Computed values

compound, space group, case, functional, result
Fe6GaGe, P4/mmm, -, DFT-r2SCAN, NN Fe–Fe separation 2.50 Å; closest Fe–Ge contact distance 2.50 Å; closest Fe–Ga contact distance 2.52 Å
Cu2Au6Al, Fmmm, -, DFT-r2SCAN, elastic stiffness constant C44 43.8 GPa; elastic stiffness constant C55 23.4 GPa; elastic stiffness constant C66 36.7 GPa
Ca2PtZn2, "C2/m, No. 12", -, DFT-r2SCAN, calculated fundamental gap including spin–orbit effects 0.00 eV
MgMnV4O12, "P1, No. 1", -, r2SCAN+U, absolute value of eQV_zz/h at the manganese nucleus 23.6 MHz; position of the highest-frequency peak in the manganese NQR spectrum 6.48 MHz
Sr2Ni3, Cmce, -, DFT-r2SCAN, V/N 20.0 A^3/atom
Sr6Au2Ga, "Fmmm, No. 69", -, r2SCAN+rVV10, occupation n_5d per Au atom 9.9; barycentre of the filled part of the Au 5d band referenced to the Fermi energy -4.59 eV; occupation n_4s per Ga atom 1.7; barycentre of the filled part of the Ga 4s band referenced to the Fermi energy -5.67 eV; occupation n_4p per Ga atom 3.4; barycentre of the filled part of the Ga 4p band referenced to the Fermi energy -0.93 eV
Gd7Ti8O26, "P1, No. 1", -, r2SCAN+U, mean Bader atomic volume of gadolinium 14.6 Å3; mean Bader atomic volume of titanium 7.7 Å3; mean Bader atomic volume of oxygen 14.2 Å3
PuCoSbH, P3m1, -, DFT-r2SCAN, spacing between the uppermost valence band and the next one of like spin 0.01 eV
YBiIrO6, P-31c, -, DFT-r2SCAN, density-of-states mass of conduction electrons 6.7 m_0; effective density of states at the conduction band edge at 300 K 4.4e+20 cm^-3; energy distance to the next-lowest conduction band with the same spin orientation 0.04 eV; mh 0.63 m_0; hole DOS mass mdh 0.60 m_0; hole effective density of states (Nv) at 300 K 1.2e+19 cm^-3
Cs2V2O6·H2O, "Pbcm, No. 57", -, DFT-r2SCAN, calculated band gap 3.46 eV
Li3Cr3TiO8, "R-3m, No. 166", -, DFT-HSE06, calculated minimum vertical gap between the valence and conduction bands 4.16 eV
La2NiAuN, "P4/mmm, No. 123", -, DFT-r2SCAN, R at λ = 450 nm 46 %; R at λ = 550 nm 54 %; R at λ = 633 nm 53 %; R at λ = 650 nm 53 %
CoGaSn, "F-43m, No. 216", Mössbauer hyperfine parameters of 119Sn, DFT-r2SCAN, isomeric shift of Sn referred to CaSnO3 or SnO2 1.65 mm/s; Sn quadrupole splitting 0.00 mm/s
Cs3Ag2CdF9, P-3m1, -, DFT-r2SCAN, V/N 17.6 A^3/atom
Er(BH4)3, Fm-3c, -, r2SCAN shifted to the HSE06 gap, absorption threshold for vertical transitions at α = 10 μm⁻¹ 6.14 eV; direct optical absorption coefficient α at λ = 589 nm 0.00 per μm; theoretical maximum power conversion efficiency of a 0.5 μm thick solar cell from direct absorption 0.0 %
Pb2Bi2Te5, "P-3m1, No. 164", -, DFT-HSE06, calculated band gap 0.00 eV